With DD-RSH-CAM, we obtain for a Si(Ga) center in zinc-blende gallium(III) phosphide (remark: not converged with the cell's size; this method missed its lab check on levels) a spectral width of the emission at T = 300 K (h⁺ capture, initial q = 0) of 0.24 eV. With transition-state theory on r2SCAN-D4//PBE0-D3(BJ), we obtain for the gas-phase reaction TaH(NMe2)4 → Ta(NMe2)3 + HNMe2 (remark: not checked against measurements; the saddle lies below the separated products) a log10[k∞(200 °C)/s⁻¹] of -8.9, a log10[k∞(300 °C)/s⁻¹] of -5.0 and a log10[k∞(400 °C)/s⁻¹] of -2.3. With HSE06 on r2SCAN geometries, we obtain for an O atom (bonded to 3 Ga at 1.87 to 1.99 Å) in amorphous Ga2O3 (defect-free, quenched sample 3) (remark: such values missed their lab check; a learned potential made the glass) a ¹⁷O quadrupole coupling constant (C_Q) of 4.77 MHz. Calculations on the gas-phase ion-pair formation e⁻ + GaH2(OEt) → GaH2⁻ + OEt⁺ (rearranged) + e⁻ with B2GP-PLYP-D3(BJ)//ωB97X-D3(BJ) (remark: not checked against measurements) yield a thermodynamic energy threshold E_thr at 0 K of 9.30 eV. Calculations on the reaction O-[C3H9Si]* + MoCl5 → O-MoCl4* + [C3H9Si]Cl at a full inhibitor layer of (dimethylamino)trimethylsilane (bound by SiMe3(NMe2) + H* → SiC3H9* + C2H7N; 2.7 per nm²), less one molecule per cell, on native oxide of tungsten, modeled as amorphous WO3 with 4.1 OH per nm² (1.46 nm² supercell) with optB88-vdW//r2SCAN+rVV10 (remark: not checked against measurements; an unconfirmed saddle; one patch of a glass that a learned potential made) yield a transition-state energy referenced to the reactants at infinite separation of 1.64 eV and an ETS − EIS, with the adsorbed state as initial state (IS) of 2.64 eV. Calculations on [LaF5(OH)]3- (solvent: water) (S = 0 state in an octahedral environment) with ωB97M-V/SMD//B3LYP-D4 with no outer waters yield a La partial atomic charge (IAO) of 1.50 e, a mean IAO ligand charge ⟨q(F)⟩ of -0.76 e, an IAO charge on the hydroxide ligand of -0.70 e and a net atomic charge of the most positive H from IAO population analysis of 0.355 e. With HISS, we obtain for interstitial O in amorphous In-Ga-Zn-O with an In:Ga:Zn atomic ratio of 1:4:1 (site whose relaxed geometry at charge 0 is a peroxide anion, neighbors In at 2.19 and 2.19 Å for one O, Ga at 1.87 Å and In at 2.27 Å for its partner, EF at the bottom of the conduction band, ½O2 as reference) (remark: a learned potential made the glass; not checked against measurements, and a related check on crystals missed; one site in one model; includes a lasting rearrangement of the glass) a formation energy at charge -2 of -3.27 eV. With LC-ωPBE-D3(BJ)/SMD//B3LYP-D4, we obtain for the transformation of Si(NH2)2(NHSiH3)2 plus H2O into SiH3(NH2) plus Si(OH)(NH2)2(NHSiH3) under aqueous conditions (1 mol dm⁻³ in pure water, undissociated forms, no explicit solvent) (remark: checked against only a few measurements) a change in Gibbs energy on reaction at 25 °C of -33.9 kJ mol⁻¹.